DFT results

When the (010) surface plane of tin monosulfide in Pnma, #62 (slab thickness = 6.0 Å) is calculated with PBEsol, the CBM depth below vacuum is 4.27 eV. Experiment gives SnS (Pnma) an electron affinity of 3.65 eV (single crystal, 300 K, XPS and IPES).
We ran RPBE on the (11-20) surface plane of Mg2Cd2Se3Te in P3m1, #156 (slab thickness = 4.4 Å) and found that its CBM depth below vacuum is 3.11 eV.
When the (110) surface plane of B3 aluminum antimonide (slab thickness = 11.0 Å) is calculated with LDA, the CBM depth below vacuum is 4.50 eV. Experimentally, it has an electron affinity of 3.65 eV (single crystal, (110) face, photoelectric threshold minus gap).
We ran PBEsol on the (010) surface plane of AuAlS3 (gold aluminum sulfide) in Cc, #9 (slab thickness = 22.5 Å) and found that its CBM depth below vacuum is 5.76 eV.
When a (10-10)-oriented slab of zinc telluride (around 7 Å in thickness) is calculated with PBE+D3(BJ), the CBM depth below vacuum is 3.32 eV.
When the (11-20) surface plane of CdHgTe2 (cadmium mercury telluride) in P3m1, #156 (slab thickness = 6.9 Å) is calculated with optB86b-vdW, the CBM depth below vacuum is 4.02 eV.
When the (010) surface plane of SnGe2N4 in P21/m, #11 (slab thickness = 4.8 Å) is calculated with PBEsol, the CBM depth below vacuum is 5.81 eV.
When a sheet of Sn2Se3S is calculated with PBE, the CBM depth below vacuum is 5.38 eV.